According to AMSET without the carriers' screening of phonons (r²SCAN's bands fitted to HSE06's, with spin-orbit coupling), TlIn3S3 in No. 58 (temperature: 600, bands: hse06, carriers: electrons, doping: 19) has an n-type Seebeck coefficient S (10¹⁹ cm⁻³, 600 K, AMSET) of -247 μV/K, a (S²σ)_max (n-type, T = 600 K, AMSET) of 10.5 μW/(cm K²), an AMSET-calculated best-axis power factor (PF) at 600 K, maximized over electron concentration of 11.1 μW/(cm K²), an n-type power factor anisotropy at 600 K (AMSET, best-axis peak over worst-axis value at the same doping) of 1.1 and a zT_max (n-type, 600 K, assumed κ_lat) of 0.34.
At the DFT-r2SCAN level, the (10-1) surface of LiMgGeSi2N5 in No. 4 shows an ionization potential (IP) of 4.39 eV.